Relaxed structures from a DFT study of these cases:
- the reaction Ni(C2H5)* + Cl* + C2H6(g) → Ni(C2H5)2* + HCl(g) at the added Ni atom (originally bonded to 4 Cl) on NiCl2(10-14) with one added NiCl2 unit
- the reaction Ni(C2H5)2* → Ni(C2H5)2(g) at the added Ni atom (originally bonded to 4 Cl) on NiCl2(10-14) with one added NiCl2 unit
- the reaction Ni* + 2 Cl* → NiCl2(g) at the added Ni atom (originally bonded to 4 Cl) on NiCl2(10-14) with one added NiCl2 unit
- the reaction Ni* + 2 Cl* + 2 C2H6(g) → Ni(C2H5)2(g) + 2 HCl(g) at the added Ni atom (originally bonded to 4 Cl) on NiCl2(10-14) with one added NiCl2 unit
- the etch reaction NiCl2(s) + 2 C2H6(g) → Ni(C2H5)2(g) + 2 HCl(g) of bulk NiCl2 (R-3m)
- the added Ni atom (originally bonded to 4 Cl) carrying 1 C2H5 (the surface has 1 Cl fewer) on NiCl2(10-14) with one added NiCl2 unit
- the added Ni atom (originally bonded to 4 Cl) carrying 2 C2H5 (the surface has 2 Cl fewer) on NiCl2(10-14) with one added NiCl2 unit

They can include metastable forms and reference structures, such as a clean host or a free molecule. Learned potentials proposed many of the starting structures, and made any amorphous part.

A slab (C4Cl48H10Ni25, net moment 48 μB), relaxed in r2SCAN+rVV10 with the first 18 atoms held:
87
Lattice="12.4831 0 0 -4.6805 11.5724 0 0 0 30" pbc="T T F"
Cl 9.55 1.821 6
Cl 6.689 3.749 6
Cl 3.828 5.678 6
Cl 0.968 7.607 6
Cl -1.893 9.536 6
Cl 7.73 11.464 6
Cl 4.924 1.132 6.312
Cl 2.064 3.06 6.312
Cl -0.797 4.989 6.312
Cl 8.825 6.918 6.312
Cl 5.965 8.847 6.312
Cl 3.104 10.775 6.312
Ni 7.295 1.563 6.384
Ni 4.435 3.492 6.384
Ni 1.574 5.42 6.384
Ni -1.287 7.349 6.384
Ni 8.336 9.278 6.384
Ni 5.475 11.207 6.384
Ni 4.86 1.039 8.717
Cl 7.215 1.449 8.702
Cl -0.328 2.576 8.737
Ni 2.006 2.973 8.719
Cl 4.363 3.38 8.703
Cl 9.275 4.519 8.732
Ni -0.858 4.9 8.72
Cl 1.504 5.315 8.702
Ni 8.766 6.831 8.721
Cl -1.358 7.246 8.702
Ni 5.904 8.756 8.72
Cl 8.26 9.17 8.704
Ni 3.043 10.685 8.717
Cl 5.4 11.092 8.701
Cl 2.511 0.637 8.761
Cl 6.411 6.43 8.763
Cl 3.552 8.354 8.759
Cl 0.691 10.28 8.759
Cl 9.758 2.108 11.026
Ni 2.46 0.575 11.149
Cl 4.813 0.968 11.112
Ni -0.4 2.5 11.137
Cl 1.957 2.897 11.115
Ni 9.227 4.414 11.136
Cl -0.901 4.832 11.111
Cl 8.715 6.755 11.117
Ni 3.507 8.288 11.146
Cl 5.854 8.688 11.12
Ni 0.645 10.217 11.145
Cl 2.996 10.612 11.112
Cl 0.101 0.15 11.189
Cl 6.855 4.022 11.178
Cl 4.006 5.952 11.183
Ni 6.371 6.358 11.154
Cl 1.147 7.877 11.179
Cl -1.714 9.804 11.184
Ni 9.678 2.007 13.398
Ni 0.042 0.076 13.509
Ni 6.805 3.921 13.519
Cl 9.151 4.304 13.539
Ni 3.94 5.844 13.495
Ni 1.075 7.771 13.493
Ni -1.789 9.708 13.497
Cl 2.416 0.492 13.57
Cl 7.344 1.624 13.643
Cl -0.458 2.388 13.56
Cl 6.307 6.281 13.577
Cl 3.446 8.21 13.571
Cl 0.592 10.133 13.568
Cl 4.545 3.656 13.888
Cl 1.685 5.59 13.893
Cl -1.179 7.523 13.893
Cl 8.436 9.467 13.916
Cl 5.527 11.353 13.943
Ni 8.694 1.087 15.443
H 7.348 3.928 15.658
H 3.287 10.504 15.772
H 5.817 0.254 16.105
H 6.278 2.74 16.431
C 3.191 11.296 16.528
C 7.208 3.298 16.551
H 9.354 2.948 16.674
C 8.403 2.405 16.785
C 1.761 11.516 16.946
H 1.328 10.588 17.34
H 7.068 4 17.381
H 3.858 11.082 17.368
H 6.352 0.694 17.733
H 8.373 1.961 17.782

A slab (C4Cl48H10Ni25, net moment 50 μB), relaxed in r2SCAN+rVV10 with the first 18 atoms held:
87
Lattice="12.4831 0 0 -4.6805 11.5724 0 0 0 30" pbc="T T F"
Cl 9.55 1.821 6
Cl 6.689 3.749 6
Cl 3.828 5.678 6
Cl 0.968 7.607 6
Cl -1.893 9.536 6
Cl 7.73 11.464 6
Cl 4.924 1.132 6.312
Cl 2.064 3.06 6.312
Cl -0.797 4.989 6.312
Cl 8.825 6.918 6.312
Cl 5.965 8.847 6.312
Cl 3.104 10.775 6.312
Ni 7.295 1.563 6.384
Ni 4.435 3.492 6.384
Ni 1.574 5.42 6.384
Ni -1.287 7.349 6.384
Ni 8.336 9.278 6.384
Ni 5.475 11.207 6.384
Ni 4.865 1.043 8.716
Cl 7.226 1.455 8.703
Ni 2.001 2.971 8.721
Cl 4.364 3.38 8.7
Ni -0.856 4.902 8.73
Cl 1.505 5.311 8.701
Cl 6.41 6.432 8.749
Ni 8.765 6.828 8.716
Cl -1.358 7.241 8.701
Cl 3.551 8.36 8.748
Ni 5.904 8.762 8.715
Cl 8.263 9.171 8.699
Cl 0.691 10.288 8.75
Ni 3.045 10.69 8.716
Cl 5.404 11.102 8.703
Cl 2.511 0.642 8.756
Cl -0.35 2.577 8.776
Cl 9.279 4.5 8.77
Ni 2.473 0.577 11.145
Cl 4.821 0.973 11.106
Cl 1.975 2.905 11.108
Cl -0.888 4.854 11.126
Ni 6.365 6.37 11.136
Cl 8.711 6.78 11.098
Ni 3.505 8.291 11.133
Cl 5.853 8.694 11.103
Ni 0.648 10.217 11.136
Cl 2.996 10.618 11.105
Cl 0.118 0.164 11.189
Ni -0.383 2.517 11.177
Cl 6.862 4.033 11.174
Ni 9.237 4.447 11.163
Cl 4.007 5.949 11.167
Cl 1.147 7.877 11.164
Cl -1.712 9.806 11.172
Cl 9.766 2.14 11.282
Ni 0.076 0.071 13.509
Ni 6.794 3.97 13.494
Cl 9.117 4.47 13.547
Ni 3.934 5.86 13.485
Ni 1.084 7.779 13.485
Cl 3.451 8.209 13.54
Ni -1.767 9.705 13.491
Cl 0.598 10.134 13.543
Cl 2.446 0.487 13.562
Cl -0.332 2.411 13.576
Cl 6.295 6.313 13.555
Cl 7.335 1.694 13.746
Ni 9.759 2.145 13.751
Cl 5.568 11.31 13.806
Cl 4.559 3.682 13.918
Cl 1.685 5.595 13.883
Cl -1.166 7.52 13.885
Cl 8.463 9.461 13.913
H 2.856 10.2 15.406
Ni 8.742 0.796 15.52
H 10.556 3.29 15.643
C 9.893 2.478 15.941
H 5.748 0.327 16.084
H 8.187 3.81 16.195
C 3 10.903 16.231
H 10.529 1.824 16.561
C 8.728 3.048 16.76
C 1.661 11.339 16.812
H 3.609 10.389 16.987
H 7.979 2.293 17.057
H 1.049 10.485 17.13
H 6.464 0.405 17.691
H 9.068 3.506 17.694

A slab (C4Cl48H10Ni25, net moment 48 μB), relaxed in r2SCAN+rVV10 with the first 18 atoms held:
87
Lattice="12.4831 0 0 -4.6805 11.5724 0 0 0 30" pbc="T T F"
Cl 9.55 1.821 6
Cl 6.689 3.749 6
Cl 3.828 5.678 6
Cl 0.968 7.607 6
Cl -1.893 9.536 6
Cl 7.73 11.464 6
Cl 4.924 1.132 6.312
Cl 2.064 3.06 6.312
Cl -0.797 4.989 6.312
Cl 8.825 6.918 6.312
Cl 5.965 8.847 6.312
Cl 3.104 10.775 6.312
Ni 7.295 1.563 6.384
Ni 4.435 3.492 6.384
Ni 1.574 5.42 6.384
Ni -1.287 7.349 6.384
Ni 8.336 9.278 6.384
Ni 5.475 11.207 6.384
Ni 4.866 1.044 8.718
Cl 7.221 1.455 8.701
Ni 2.006 2.972 8.722
Cl 4.36 3.384 8.701
Cl 9.274 4.491 8.726
Ni -0.858 4.893 8.716
Cl 1.5 5.313 8.703
Ni 8.762 6.823 8.716
Cl -1.364 7.235 8.702
Ni 5.906 8.758 8.722
Cl 8.263 9.168 8.703
Ni 3.047 10.686 8.719
Cl 5.402 11.098 8.701
Cl 2.518 0.641 8.76
Cl -0.335 2.568 8.752
Cl 6.413 6.434 8.754
Cl 3.557 8.355 8.761
Cl 0.698 10.285 8.757
Cl 4.822 0.974 11.11
Cl 9.763 2.073 11.135
Cl 1.963 2.904 11.117
Cl 6.845 4.04 11.137
Ni 9.207 4.391 11.095
Cl -0.92 4.824 11.107
Cl 8.724 6.738 11.106
Cl 5.862 8.694 11.115
Ni 0.652 10.219 11.145
Cl 3.002 10.619 11.112
Cl 0.118 0.161 11.183
Ni 2.471 0.577 11.151
Ni -0.386 2.502 11.153
Cl 4.01 5.953 11.189
Ni 6.369 6.366 11.153
Cl 1.154 7.88 11.175
Ni 3.514 8.291 11.151
Cl -1.704 9.807 11.172
Ni 0.046 0.065 13.504
Ni 9.685 1.974 13.506
Ni 6.799 3.94 13.503
Cl 9.166 4.334 13.531
Ni 3.952 5.848 13.507
Ni 1.087 7.773 13.492
Ni -1.777 9.708 13.489
Cl 2.422 0.492 13.563
Cl 7.375 1.682 13.63
Cl -0.441 2.422 13.574
Cl 6.321 6.291 13.57
Cl 3.453 8.213 13.565
Cl 0.596 10.135 13.563
Cl 4.556 3.674 13.939
Cl 1.688 5.592 13.891
Cl -1.17 7.519 13.876
Cl 8.458 9.448 13.883
Cl 5.606 11.37 13.933
Ni 8.249 2.945 15.412
H -1.555 4.485 15.857
H 9.711 5.759 15.87
H 3.274 11.558 15.861
H 6.32 1.869 16.263
C 10.117 4.925 16.441
C 7.322 1.892 16.702
C 7.944 0.519 16.812
C 9.055 3.915 16.837
H 8.968 0.559 17.188
H -1.915 5.343 17.35
H 8.229 4.396 17.37
H 9.465 3.143 17.497
H 2.685 11.485 17.521
H 7.29 2.408 17.661

A slab (C4Cl48H10Ni25, net moment 48 μB), relaxed in r2SCAN+rVV10 with the first 18 atoms held:
87
Lattice="12.4831 0 0 -4.6805 11.5724 0 0 0 30" pbc="T T F"
Cl 9.55 1.821 6
Cl 6.689 3.749 6
Cl 3.828 5.678 6
Cl 0.968 7.607 6
Cl -1.893 9.536 6
Cl 7.73 11.464 6
Cl 4.924 1.132 6.312
Cl 2.064 3.06 6.312
Cl -0.797 4.989 6.312
Cl 8.825 6.918 6.312
Cl 5.965 8.847 6.312
Cl 3.104 10.775 6.312
Ni 7.295 1.563 6.384
Ni 4.435 3.492 6.384
Ni 1.574 5.42 6.384
Ni -1.287 7.349 6.384
Ni 8.336 9.278 6.384
Ni 5.475 11.207 6.384
Ni 4.862 1.037 8.72
Cl 7.215 1.45 8.703
Cl -0.326 2.577 8.739
Ni 2.009 2.972 8.719
Cl 4.362 3.38 8.703
Cl 9.279 4.515 8.738
Ni -0.853 4.905 8.718
Cl 1.506 5.319 8.701
Ni 8.765 6.833 8.719
Cl -1.359 7.248 8.701
Ni 5.903 8.753 8.722
Cl 8.257 9.172 8.702
Ni 3.042 10.681 8.719
Cl 5.397 11.092 8.702
Cl 2.515 0.635 8.759
Cl 6.414 6.425 8.766
Cl 3.555 8.349 8.758
Cl 0.693 10.277 8.759
Ni 2.463 0.571 11.149
Cl 4.814 0.965 11.115
Cl 9.767 2.121 11.072
Ni -0.386 2.511 11.136
Cl 1.966 2.898 11.112
Ni 9.233 4.432 11.13
Cl -0.892 4.844 11.105
Cl 8.719 6.764 11.111
Ni 3.508 8.282 11.149
Cl 5.855 8.685 11.119
Ni 0.645 10.212 11.149
Cl 2.996 10.606 11.11
Cl 0.103 0.158 11.182
Cl 6.863 4.018 11.19
Cl 4.012 5.944 11.182
Ni 6.374 6.355 11.16
Cl 1.148 7.873 11.178
Cl -1.717 9.801 11.183
Ni 9.7 2.07 13.444
Ni 0.027 0.078 13.503
Ni 6.833 3.903 13.528
Cl 9.17 4.356 13.527
Ni 3.95 5.832 13.497
Ni 1.074 7.765 13.494
Ni -1.792 9.704 13.499
Cl 2.409 0.488 13.565
Cl -0.433 2.406 13.55
Cl 6.314 6.27 13.578
Cl 3.449 8.198 13.569
Cl 0.586 10.125 13.568
Cl 7.401 1.61 13.705
Cl 5.501 11.354 13.831
Cl 4.566 3.643 13.889
Cl 1.692 5.581 13.884
Cl -1.183 7.517 13.892
Cl 8.427 9.471 13.913
Ni 9.007 1.157 15.489
H 7.083 3.699 15.628
H 11.332 1.062 16.085
H 8.566 4.132 16.49
C 7.66 3.529 16.554
C 10.44 1.042 16.721
H 7.024 1.46 16.687
C 7.942 2.06 16.777
H 5.599 10.445 16.796
H 10.482 1.9 17.392
H 7.033 3.939 17.353
C 5.632 11.301 17.473
H 8.35 1.912 17.778
H 6.489 11.151 18.14
H 4.734 11.274 18.095

A slab (C4Cl48H10Ni25, net moment 48 μB), relaxed in r2SCAN+rVV10 with the first 18 atoms held:
87
Lattice="12.4831 0 0 -4.6805 11.5724 0 0 0 30" pbc="T T F"
Cl 9.55 1.821 6
Cl 6.689 3.749 6
Cl 3.828 5.678 6
Cl 0.968 7.607 6
Cl -1.893 9.536 6
Cl 7.73 11.464 6
Cl 4.924 1.132 6.312
Cl 2.064 3.06 6.312
Cl -0.797 4.989 6.312
Cl 8.825 6.918 6.312
Cl 5.965 8.847 6.312
Cl 3.104 10.775 6.312
Ni 7.295 1.563 6.384
Ni 4.435 3.492 6.384
Ni 1.574 5.42 6.384
Ni -1.287 7.349 6.384
Ni 8.336 9.278 6.384
Ni 5.475 11.207 6.384
Ni 4.869 1.046 8.722
Cl 7.224 1.456 8.701
Cl -0.349 2.568 8.727
Ni 2.005 2.97 8.714
Cl 4.365 3.386 8.702
Ni -0.859 4.9 8.714
Cl 1.5 5.311 8.701
Ni 8.767 6.835 8.721
Cl -1.359 7.245 8.702
Ni 5.907 8.761 8.721
Cl 8.264 9.174 8.701
Ni 3.046 10.689 8.721
Cl 5.402 11.099 8.703
Cl 2.526 0.643 8.755
Cl 9.272 4.512 8.754
Cl 6.417 6.433 8.763
Cl 3.555 8.358 8.765
Cl 0.697 10.288 8.764
Cl 0.14 0.152 11.138
Cl 4.827 0.98 11.117
Cl 9.709 2.121 11.136
Ni -0.412 2.476 11.097
Cl 1.946 2.902 11.103
Cl -0.897 4.821 11.103
Cl 8.722 6.775 11.115
Cl 5.864 8.693 11.115
Cl 2.999 10.621 11.116
Ni 2.477 0.579 11.152
Cl 6.871 4.034 11.19
Ni 9.232 4.446 11.152
Cl 4.014 5.953 11.183
Ni 6.373 6.368 11.157
Cl 1.151 7.879 11.184
Ni 3.511 8.292 11.153
Cl -1.7 9.809 11.186
Ni 0.652 10.223 11.155
Ni 0.066 0.053 13.499
Ni 9.665 2.024 13.507
Cl -0.431 2.433 13.525
Ni 6.817 3.928 13.51
Ni 3.948 5.853 13.501
Ni 1.085 7.777 13.499
Ni -1.774 9.711 13.507
Cl 2.422 0.499 13.569
Cl 9.183 4.374 13.564
Cl 6.316 6.293 13.573
Cl 3.458 8.213 13.568
Cl 0.599 10.139 13.568
Cl 5.562 11.328 13.646
Cl 4.558 3.67 13.887
Cl 1.694 5.592 13.912
Cl -1.167 7.522 13.895
Cl 8.466 9.45 13.928
Cl 7.422 1.759 13.957
Ni 11.087 1.09 15.379
H -1.41 4.067 15.926
H 6.302 9.799 16.095
H 0.435 2.375 16.181
H 9.202 0.017 16.302
C -0.542 2.205 16.651
C 10.192 0.144 16.754
C -1.3 3.504 16.854
C 6.21 10.397 17.003
H 10.184 3.332 17.264
H 7.21 10.535 17.42
H -0.388 1.671 17.59
H -0.767 4.151 17.56
H 10.106 0.749 17.656
H 5.637 9.803 17.725

A slab (C4Cl48H10Ni25, net moment 48 μB), relaxed in r2SCAN+rVV10 with the first 18 atoms held:
87
Lattice="12.4831 0 0 -4.6805 11.5724 0 0 0 30" pbc="T T F"
Cl 9.55 1.821 6
Cl 6.689 3.749 6
Cl 3.828 5.678 6
Cl 0.968 7.607 6
Cl -1.893 9.536 6
Cl 7.73 11.464 6
Cl 4.924 1.132 6.312
Cl 2.064 3.06 6.312
Cl -0.797 4.989 6.312
Cl 8.825 6.918 6.312
Cl 5.965 8.847 6.312
Cl 3.104 10.775 6.312
Ni 7.295 1.563 6.384
Ni 4.435 3.492 6.384
Ni 1.574 5.42 6.384
Ni -1.287 7.349 6.384
Ni 8.336 9.278 6.384
Ni 5.475 11.207 6.384
Ni 4.865 1.042 8.718
Cl 7.226 1.456 8.7
Ni 2.005 2.972 8.723
Cl 4.363 3.384 8.703
Ni -0.854 4.904 8.724
Cl 1.503 5.31 8.702
Ni 8.765 6.831 8.723
Cl -1.362 7.242 8.702
Cl 3.556 8.356 8.737
Ni 5.904 8.758 8.717
Cl 8.264 9.169 8.703
Cl 0.691 10.29 8.742
Ni 3.044 10.686 8.71
Cl 5.404 11.1 8.7
Cl 2.512 0.643 8.765
Cl -0.346 2.575 8.765
Cl 9.277 4.503 8.765
Cl 6.415 6.428 8.763
Cl 4.827 0.97 11.108
Cl 1.964 2.906 11.118
Cl -0.899 4.838 11.119
Cl 8.718 6.767 11.119
Cl 1.149 7.877 11.129
Ni 3.484 8.293 11.119
Cl 5.849 8.693 11.107
Ni 0.666 10.2 11.128
Cl 3.005 10.625 11.093
Cl 0.116 0.168 11.183
Ni 2.478 0.577 11.156
Cl 9.735 2.098 11.184
Ni -0.386 2.511 11.154
Cl 6.877 4.026 11.184
Ni 9.235 4.441 11.155
Cl 4.01 5.958 11.19
Ni 6.367 6.368 11.155
Cl -1.695 9.81 11.197
Ni 0.043 0.067 13.498
Ni 9.672 1.999 13.501
Ni 6.812 3.921 13.5
Ni 3.945 5.832 13.506
Cl 3.481 8.257 13.537
Ni -1.781 9.708 13.514
Cl 0.643 10.203 13.549
Cl 2.419 0.491 13.574
Cl -0.444 2.425 13.566
Cl 9.179 4.356 13.568
Cl 6.308 6.281 13.573
Ni 1.042 7.701 13.56
Cl 7.422 1.733 13.909
Cl 4.567 3.645 13.884
Cl 1.73 5.55 13.93
Cl -1.207 7.55 13.935
Cl 8.439 9.457 13.888
Cl 5.586 11.383 13.899
Ni 1.912 9.013 15.293
H 4.821 8.976 15.86
H -0.269 9.674 16.01
H 3.122 7.125 16.17
C 2.95 8.117 16.602
C 0.625 9.459 16.607
H 1.399 11.495 16.693
C 4.231 8.916 16.775
H 4.04 9.937 17.114
H 0.401 8.618 17.262
C 1.102 10.683 17.364
H 2.423 7.989 17.547
H 4.863 8.447 17.54
H 1.947 10.454 18.014
H 0.301 11.077 18.001

A slab (C4Cl48H10Ni25, net moment 48 μB), relaxed in r2SCAN+rVV10 with the first 18 atoms held:
87
Lattice="12.4831 0 0 -4.6805 11.5724 0 0 0 30" pbc="T T F"
Cl 9.55 1.821 6
Cl 6.689 3.749 6
Cl 3.828 5.678 6
Cl 0.968 7.607 6
Cl -1.893 9.536 6
Cl 7.73 11.464 6
Cl 4.924 1.132 6.312
Cl 2.064 3.06 6.312
Cl -0.797 4.989 6.312
Cl 8.825 6.918 6.312
Cl 5.965 8.847 6.312
Cl 3.104 10.775 6.312
Ni 7.295 1.563 6.384
Ni 4.435 3.492 6.384
Ni 1.574 5.42 6.384
Ni -1.287 7.349 6.384
Ni 8.336 9.278 6.384
Ni 5.475 11.207 6.384
Ni 4.863 1.038 8.722
Cl 7.216 1.449 8.704
Cl -0.329 2.579 8.739
Ni 2.008 2.973 8.719
Cl 4.365 3.379 8.704
Cl 9.275 4.519 8.742
Ni -0.855 4.905 8.718
Cl 1.506 5.316 8.701
Ni 8.764 6.832 8.723
Cl -1.36 7.248 8.702
Ni 5.901 8.751 8.725
Cl 8.256 9.169 8.704
Ni 3.041 10.681 8.721
Cl 5.4 11.087 8.703
Cl 2.514 0.639 8.762
Cl 6.413 6.425 8.768
Cl 3.553 8.351 8.761
Cl 0.689 10.281 8.761
Cl 4.812 0.965 11.12
Cl 9.764 2.127 11.074
Ni -0.385 2.513 11.133
Cl 1.963 2.901 11.112
Ni 9.233 4.438 11.137
Cl -0.893 4.846 11.106
Cl 8.713 6.765 11.119
Cl 5.854 8.678 11.126
Ni 0.643 10.211 11.15
Cl 2.993 10.609 11.114
Cl 0.105 0.158 11.18
Ni 2.463 0.572 11.151
Cl 6.868 4.015 11.211
Cl 4.01 5.944 11.18
Ni 6.371 6.351 11.167
Cl 1.145 7.872 11.176
Ni 3.505 8.284 11.151
Cl -1.72 9.799 11.183
Ni 9.725 2.07 13.441
Ni 0.017 0.07 13.5
Cl -0.422 2.405 13.549
Cl 9.177 4.361 13.535
Ni 3.937 5.822 13.49
Ni 1.068 7.765 13.494
Ni -1.799 9.702 13.498
Cl 2.403 0.483 13.566
Ni 6.825 3.897 13.56
Cl 6.303 6.265 13.59
Cl 3.439 8.194 13.57
Cl 0.581 10.124 13.567
Cl 7.426 1.616 13.767
Cl 5.49 11.358 13.802
Cl 4.545 3.63 13.858
Cl 1.677 5.579 13.88
Cl -1.189 7.517 13.888
Cl 8.42 9.465 13.916
Ni 9.049 1.285 15.524
H 7.306 4.035 15.576
H 11.371 0.908 16.105
H 6.305 2.671 16.159
C 7.138 3.325 16.41
H 5.38 10.342 16.531
C 10.468 0.903 16.726
C 8.414 2.586 16.764
H 9.229 3.287 16.955
H 6.822 3.967 17.24
C 5.499 11.102 17.306
H 10.584 1.656 17.505
H 8.258 2.003 17.681
H 6.325 10.776 17.949
H 4.597 11.102 17.923
